Calculations on LuInB2O6 in R-3, no. 148 with r2SCAN+D3(BJ)-ATM yield a hole mass (harmonic mean over directions) of 1.516 m_e. Calculations on ZnAlSbTe in R3m, no. 160 with OFR2 yield a hole mass (harmonic mean over directions) of 0.213 m_e. Calculations on Hg2Mg2S3Se in Pmm2, no. 25 with AM05 yield a hole mass (harmonic mean over directions) of 0.336 m_e. Calculations on Ga2GeSe in I-42d with HISS yield a hole mass (harmonic mean over directions) of 0.179 m_e, a shear modulus (Hill average) of 39.94 GPa, a Young's modulus (Hill average) of 99.34 GPa, an elastic constant C11 of 100.5 GPa, an elastic constant C12 of 48.69 GPa and an elastic constant C13 of 44.42 GPa. Calculations on FrRb2TaO4 in I-42m, no. 121 with PBEsol (remark: doubtful) yield a hole mass (harmonic mean over directions) of 5.844 m_e. Calculations on NaAg2AlCl6 in R3, no. 146 with r2SCAN+SOC yield a hole mass (harmonic mean over directions) of 2.944 m_e. With PBEsol, we obtain for Na4Br2IClF4 in Amm2, no. 38 (remark: doubtful) a hole mass (harmonic mean over directions) of 2.008 m_e. With PBEsol, we obtain for ZnGa6SnN8 in P-42m, no. 111 (remark: doubtful) a hole mass (harmonic mean over directions) of 0.298 m_e. With PBEsol, we obtain for MgZn2WN4 in I-42m, no. 121 (remark: doubtful) a hole mass (harmonic mean over directions) of 0.883 m_e. Calculations on Rb2K3AgO2Te in Pmm2, no. 25 with PBEsol (remark: doubtful) yield a hole mass (harmonic mean over directions) of 1.879 m_e. Calculations on SrMoS4 in I41/a with PBEsol yield a hole mass (harmonic mean over directions) of 1.155 m_e, a shear modulus (Hill average) of 10.28 GPa, a Young's modulus (Hill average) of 28.29 GPa, an elastic constant C11 of 57.19 GPa and an elastic constant C12 of 30.96 GPa. With PBEsol, we obtain for MgGeZn2S4 in Pmm2, no. 25 a hole mass (harmonic mean over directions) of 0.753 m_e and a highest zone-centre vibration of the computed cell of 388.6 cm⁻¹. Calculations on BiGaSeO6 in P312, no. 149 with r2SCAN+D3(BJ) yield a hole mass (harmonic mean over directions) of 0.571 m_e. With LDA, we obtain for LiSrSb in P4/nmm (remark: doubtful) a hole mass (harmonic mean over directions) of 0.244 m_e. With TASK, we obtain for Hg3ZnS2Se2 in Cmm2, no. 35 a hole mass (harmonic mean over directions) of 0.215 m_e. Calculations on K2NaTa3O9 in P-3m1, no. 164 with r2SCAN-L (remark: doubtful) yield a hole mass (harmonic mean over directions) of 1.600 m_e. With SOGGA, we obtain for Mg3BeSe4 in P-43m, no. 215 a hole mass (harmonic mean over directions) of 0.510 m_e, a shear modulus (Hill average) of 19.26 GPa, a Young's modulus (Hill average) of 51.76 GPa, a highest zone-centre vibration of the computed cell of 450.9 cm⁻¹, an energy of mixing from MgSe and BeSe in the F-43m structure of 42.15 meV/atom and a Poisson's ratio (Hill average) of 0.344. Calculations on BaSrSTe in R3m, no. 160 with WC yield a hole mass (harmonic mean over directions) of 0.457 m_e. Calculations on CdBe2S2Se in Imm2, no. 44 with r²SCAN (remark: doubtful) yield a hole mass (harmonic mean over directions) of 0.777 m_e. With r2SCAN+D3(BJ), we obtain for CuGaSiSe4 in I-4 a hole mass (harmonic mean over directions) of 0.463 m_e. With mBEEF, we obtain for MgCdZn2O4 in P-42m, no. 111 a hole mass (harmonic mean over directions) of 0.736 m_e. Calculations on K3RbMg4Bi4 in I4mm with SCAN (remark: doubtful) yield a hole mass (harmonic mean over directions) of 0.429 m_e. Calculations on Ba3STe2 in P-3m1 with PBEsol yield a hole mass (harmonic mean over directions) of 0.416 m_e, a shear modulus (Hill average) of 20.14 GPa, a Young's modulus (Hill average) of 50.90 GPa, an elastic constant C11 of 60.50 GPa and an elastic constant C12 of 20.02 GPa. With PBEsol, we obtain for CsSnP in R3m a hole mass (harmonic mean over directions) of 0.336 m_e, a shear modulus (Hill average) of 18.08 GPa, a Young's modulus (Hill average) of 45.00 GPa, an elastic constant C11 of 55.40 GPa and an elastic constant C12 of 19.59 GPa. Calculations on K2NbAsO6 in Fm-3m, no. 225 with vdW-DF3-opt1 (remark: doubtful) yield a hole mass (harmonic mean over directions) of 1.362 m_e. Calculations on Mg2SnGeAs4 in I-4, no. 82 with LDA yield a hole mass (harmonic mean over directions) of 0.136 m_e and an energy of mixing from MgGeAs2 and MgSnAs2 in the I-42d structure of 3.129 meV/atom. Calculations on B2Al2P3As in P3m1 with r²SCAN yield a hole mass (harmonic mean over directions) of 0.357 m_e. With PBEsol+U, we obtain for NaAsTi2O6 in C2/m a hole mass (harmonic mean over directions) of 1.208 m_e. Calculations on MgBe2Zn2Te5 in R3m, no. 160 with PBEsol yield a hole mass (harmonic mean over directions) of 0.271 m_e, a shear modulus (Hill average) of 22.99 GPa, a Young's modulus (Hill average) of 59.76 GPa, an elastic constant C11 of 83.98 GPa and an elastic constant C12 of 31.29 GPa. With LDA, we obtain for Lu2S2BrI in Pmm2, no. 25 a hole mass (harmonic mean over directions) of 0.475 m_e. Calculations on K2MgGeS4 in I-42m, no. 121 with TM (remark: doubtful) yield a hole mass (harmonic mean over directions) of 1.042 m_e. Calculations on NaMgCuF6 in P312, no. 149 with HISS (remark: doubtful) yield a hole mass (harmonic mean over directions) of 7.231 m_e.